Formula & System & Functional & Remark & Result \\
\hline
a bilayer of α-In2Se3-type Ga2Te3 (fourfold side down) in AbBcA BcCaB stacking & sites lettered from the bottom, anions in capitals & DFT-LDA & not checked against measurements; rough, as the gap is nearly or fully closed; a layer's own planes slip at some shifts, so it may keep its form only by symmetry & absolute VBM position (referenced to the vacuum above) -5.248 eV; E$_{CBM}$ w.r.t. the vacuum above the top surface -5.375 eV \\
a 4-atom Mg cluster on bare CoSi2(111), ending in a Si-Co-Si trilayer & unreacted with the surface & r2SCAN+rVV10 & this method missed its lab check & heaped or upright form energy, taken relative to the flat-lying form 1.79 eV \\